First-principles data

Calculations on a Cl_O-Ta_Zr pair in m-ZrO₂ (charge -1, spin 1/2, on the O site with 3 Zr at a mean 2.09 Å, about C1 symmetry, nucleus: O with 3 Zr at 2.08 to 2.27 Å and 1 Ta at 2.16 Å, 2.16 Å from the atom with the most spin) with r2SCAN on HSE06 geometries (remark: this charge is never the stable one; in a test radical the isotropic part was over 25% off the all-electron value) yield an isotropic hyperfine parameter a for ¹⁷O of -3.06 MHz and an anisotropic ¹⁷O hyperfine coupling constant b (A∥ = a + 2b) of -3.77 MHz. With r2SCAN on HSE06 geometries, we obtain for a Fe_Ga-Ge_Ga pair in beta-Ga₂O₃ (charge 0, spin 2, on the Ga site with 4 O at a mean 1.84 Å and the Ga site with 6 O at a mean 2.00 Å, about C1 symmetry, nucleus: O with 3 Ga at 1.85 to 2.06 Å and 1 Fe at 2.09 Å, 2.09 Å from the atom with the most spin, mean of 2 alike) (remark: in a test radical the isotropic part was over 25% off the all-electron value) an isotropic hyperfine parameter a for ¹⁷O of -10.7 MHz and an anisotropic ¹⁷O hyperfine coupling constant b (A∥ = a + 2b) of -2.01 MHz. With DD-PBE0 on HSE06 geometries, we obtain for Ti on Hf's site next to interstitial H in HfO2 (Pca21) (charge -2, spin 1/2, about C1 symmetry, nucleus: O with 1 Ti at 2.12 Å and 3 Hf at 2.13 to 2.23 Å, 2.12 Å from the atom with the most spin) (remark: the electron may be partly the host's own) an isotropic hyperfine parameter a for ¹⁷O of 2.83 MHz, an anisotropic ¹⁷O hyperfine coupling constant b (A∥ = a + 2b) of -1.82 MHz, an electric quadrupole interaction constant eQV_zz/h of O-17 of -0.96 MHz and an integrated spin magnetization in the atom's Voronoi volume of 0.014 electrons. Calculations on a Hf_Si-Hf_Si pair in α-quartz SiO₂ (P3₂21, #154) (charge -1, spin 1/2, about C1 symmetry, nucleus: O with 2 Hf at 1.93 to 1.97 Å, 1.97 Å from the atom with the most spin) with r2SCAN on HSE06 geometries (remark: in a test radical the isotropic part was over 25% off the all-electron value) yield an isotropic hyperfine parameter a for ¹⁷O of -13.8 MHz and an anisotropic ¹⁷O hyperfine coupling constant b (A∥ = a + 2b) of -11.3 MHz. With DD-PBE0 on HSE06 geometries, we obtain for the Co_Ti defect in anatase TiO₂ (I4₁/amd, #141) (charge -1, spin 2, about Cs symmetry, nucleus: O with 2 Ti at 1.87 to 1.88 Å and 1 Co at 2.09 Å, 2.09 Å from the atom with the most spin) an isotropic hyperfine parameter a for ¹⁷O of -11.4 MHz, an anisotropic ¹⁷O hyperfine coupling constant b (A∥ = a + 2b) of -4.03 MHz, an electric quadrupole interaction constant eQV_zz/h of O-17 of 1.77 MHz and an integrated spin magnetization in the atom's Voronoi volume of 0.095 electrons. Calculations on an Ag_Zn-Hᵢ pair in zinc oxide (ZnO) (charge +1, spin 1/2, about Cs symmetry, nucleus: O with 4 Zn at 1.96 to 2.04 Å, 3.09 Å from the atom with the most spin) with HSE06 (remark: sensitive to the k-mesh) yield an isotropic hyperfine parameter a for ¹⁷O of -8.62 MHz, an anisotropic ¹⁷O hyperfine coupling constant b (A∥ = a + 2b) of -2.18 MHz, an electric quadrupole interaction constant eQV_zz/h of O-17 of 0.39 MHz, a η_EFG of 0.75, an integrated spin magnetization in the atom's Voronoi volume of 0.013 electrons and a local s-channel spin population (PAW-sphere projection) of 0.001 electrons. With HSE06, we obtain for C on O's site next to La on Zr's site in HfZrO4 (Pc) (polar orthorhombic phase, Hf and Zr in alternate (001) planes, charge 0, spin 1/2, on the O site with 1 Hf and 2 Zr at a mean 2.11 Å, about C1 symmetry, nucleus: O with 2 Hf at 2.15 to 2.18 Å and 2 Zr at 2.15 to 2.36 Å, 2.55 Å from the atom with the most spin) an isotropic hyperfine parameter a for ¹⁷O of -18.9 MHz, an anisotropic ¹⁷O hyperfine coupling constant b (A∥ = a + 2b) of -5.00 MHz, an integrated spin magnetization in the atom's Voronoi volume of 0.033 electrons, a local s-channel spin population (PAW-sphere projection) of 0.002 electrons and an atomic p spin population ρp (PAW sphere) of 0.023 electrons. With PBEsol on HSE06 geometries, we obtain for a Zr_Al-Zr_Al pair in α-Al₂O₃ (R3̄c, #167) (charge +1, spin 1/2, about D3 symmetry, nucleus: O with 3 Al at 1.85 to 2.00 Å and 1 Zr at 2.02 Å, 2.02 Å from the atom with the most spin, mean of 6 alike) an isotropic hyperfine parameter a for ¹⁷O of -1.54 MHz, an anisotropic ¹⁷O hyperfine coupling constant b (A∥ = a + 2b) of -2.20 MHz and an integrated spin magnetization in the atom's Voronoi volume of 0.019 electrons. Calculations on an Al_Si-Al_Si pair in tetragonal HfSiO₄ (I4₁/amd, #141) (charge -1, spin 1/2, about Cs symmetry, nucleus: O with 1 Al at 1.73 Å and 2 Hf at 2.04 to 2.18 Å, 2.75 Å from the atom with the most spin, mean of 2 alike) with r2SCAN on HSE06 geometries (remark: this charge is never the stable one; in a test radical the isotropic part was over 25% off the all-electron value) yield an isotropic hyperfine parameter a for ¹⁷O of -8.98 MHz and an anisotropic ¹⁷O hyperfine coupling constant b (A∥ = a + 2b) of -11.3 MHz. Calculations on a Ca_Y-Ge_Y pair in cubic Y₂O₃ (charge +2, spin 1, on the Y site with 6 O at a mean 2.28 Å and the Y site with 6 O at a mean 2.28 Å, about C1 symmetry, nucleus: O with 4 Y at 2.20 to 2.36 Å, 2.76 Å from the atom with the most spin) with PBEsol on HSE06 geometries yield an isotropic hyperfine parameter a for ¹⁷O of -5.29 MHz, an anisotropic ¹⁷O hyperfine coupling constant b (A∥ = a + 2b) of -9.33 MHz, an electric quadrupole interaction constant eQV_zz/h of O-17 of 1.35 MHz and an integrated spin magnetization in the atom's Voronoi volume of 0.121 electrons. Calculations on N on O's site next to a vacancy of In in bixbyite In2O3 (Ia-3) (charge 0, spin 1, on the In site with 6 O at a mean 2.19 Å, about C1 symmetry, nucleus: O with 1 N at 1.24 Å, 1.24 Å from the atom with the most spin) with r2SCAN on HSE06 geometries (remark: in a test radical the isotropic part was over 25% off the all-electron value) yield an isotropic hyperfine parameter a for ¹⁷O of -42.4 MHz and an anisotropic ¹⁷O hyperfine coupling constant b (A∥ = a + 2b) of 26.0 MHz. Calculations on Al on Mg's site next to N on O's site in MgO (Fm-3m) (charge +1, spin 1/2, about C2v symmetry, nucleus: O with 6 Mg at 2.08 to 2.11 Å, 3.01 Å from the atom with the most spin, mean of 2 alike) with PBEsol on HSE06 geometries yield an isotropic hyperfine parameter a for ¹⁷O of 1.44 MHz, an anisotropic ¹⁷O hyperfine coupling constant b (A∥ = a + 2b) of -0.12 MHz, an electric quadrupole interaction constant eQV_zz/h of O-17 of 0.42 MHz and an integrated spin magnetization in the atom's Voronoi volume of -0.002 electrons.